Simulation summary

With DFT (PBE), we obtain for a free-standing 2D crystal of tungsten dioxide a VBM depth below vacuum of 6.31 eV.
With DFT (PBE), we obtain for a neutral Si vacancy in Ta3NbC3Si (Immm) (32-atom cell, from the pure elements) a ΔE_f of -3.12 eV.
With r²SCAN+rVV10, we obtain for a neutral sulfur antisite on the tungsten site (SW) (next to 3 S and 3 Se) in Nb2W2S5Se3 (P3m1) (cell size N_atoms = 36) (remark: doubtful) an average DOS within approximately ±0.4 eV of the Fermi level of 0.453 states/eV per atom.
With DFT (PBEsol), we obtain for the (010) surface of indium monoselenide (Pnnm) (film thickness 11.1 Å) an E_surf of 0.58 J/m^2.
Calculations on the (11-20) surface of sodium yttrium sulfide (R-3m) (film thickness 4.0 Å) with DFT (PBE) yield a mean nearest-neighbor separation of 2.615 Å, a film thickness (nucleus to nucleus) of 2.176 Å and a shortest interatomic distance of 2.566 Å.
Calculations on CuInF4 (C2/m) with DFT (PBEsol) yield a theoretical band gap of 0.15 eV.
With AM05, we obtain for nitrogen substituting for oxygen (NO) (site 2 of 6) in Hf3ZrO8 (Pmm2) (x_N = 6.25%) a theoretical widest gap in the density of states around E_F of 3.102 eV and a theoretical gap between the highest occupied and lowest unoccupied levels of 0.122 eV.
With DFT (PBEsol), we obtain for the (0001) surface of TaGeSi (P3212) (8.9 Å film) an average DOS within approximately ±0.2 eV of the Fermi level of 0.701 states/eV per atom.
With DFT (PBE), we obtain for Zn3CdO4 (Pm-3m) (remark: doubtful: the cell and its end members may not have kept one structure) a mixing energy relative to CdO and ZnO in the Fm-3m structure of 87.98 meV/atom.
With rev-vdW-DF2, we obtain for the (001) surface of α-magnesium hydride (P42/mnm) (film thickness 9.0 Å) (remark: doubtful: it includes the strain energy of another functional's geometry) an E_surf of 0.81 J/m^2.
Calculations on the (110) surface of diamond cubic Si (Fd-3m) (13.6 Å film, hydrogen-capped) with DFT (PBE) yield a slab thickness between the outermost non-H nuclei of 11.57 Å and a closest contact distance among atoms other than hydrogen of 2.356 Å.
Calculations on C substituting for N (next to 2 Hf and 4 Zr) in HfZr4N5 (I4/m) (1 in 20) with DFT (PBE) yield an average DOS within approximately ±0.4 eV of the Fermi level of 0.316 states/eV per atom.
Calculations on sulfur substituting for carbon (SC) (site 1 of 3) in Ti6C5N (C2/m) (1 in every 15 substituted) with DFT (LDA) yield a substitution energy of -0.30 eV.
With DFT (PBE), we obtain for Pb3SSeTe (P3m1) a theoretical band gap of 0.58 eV.
With PET-OMat-S (machine-learned potential), we obtain for HfNb2Mo3N6 (P-62m) an isotropic aggregate V_S of 4.428 km s⁻¹ and a Debye temperature from elastic constants of 664.2 K.
Calculations on In2AlAs3 (I-4m2) with HSE06@PBE yield a theoretical widest gap in the density of states around E_F of 1.071 eV and a theoretical gap between the highest occupied and lowest unoccupied levels of 1.071 eV.
When CaMg2 (P63/mmc) is measured, the formation enthalpy is -40.2 kJ/mol, or -0.139 eV/atom (Laves phase, 298 K, Sn solution calorimetry). Calculations on C14 CaMg2 with DFT (PBE) (remark: doubtful: it includes the strain energy of another functional's geometry) yield a formation energy from the elements of -0.15 eV atom⁻¹.
With PBEsol+D3, we obtain for a neutral Ga interstitial in Ga2AlP2As (P3m1) (24-atom cell) a theoretical widest gap in the density of states around E_F of 0.469 eV and a theoretical gap between the highest occupied and lowest unoccupied levels of 0.000 eV.
With DFT (r2SCAN), we obtain for the (100) surface of TiNiGe2 (Pmn21) (film thickness 7.7 Å) a work function φ of 4.42 eV.
With DFT (PBEsol), we obtain for the (11-20) surface of MgZnSe2 (R3m) (film thickness 4.1 Å) a CBM depth below vacuum of 3.39 eV.
With DFT (r2SCAN), we obtain for the (100) surface of Ca2Au2Pb (P4/mbm) (11.9 Å film) (remark: doubtful: it includes the strain energy of another functional's geometry) an E_surf of 0.84 J/m^2.
Calculations on the (010) surface of WRuO4 (Cmmm) (13.7 Å film) with DFT (PBEsol) yield an average DOS within approximately ±0.2 eV of the Fermi level of 0.464 states/eV per atom.
With DFT (PBEsol), we obtain for SrCaSTe (R3m) (remark: doubtful: it includes the strain energy of another functional's geometry) a formation energy from the elements of -1.90 eV atom⁻¹.
Calculations on nitrogen substituting for oxygen (NO) (3-fold site) in Zr3TiO8 (Fmm2) (1 in every 16 substituted) with DFT (r2SCAN) yield a substitution energy of 5.09 eV.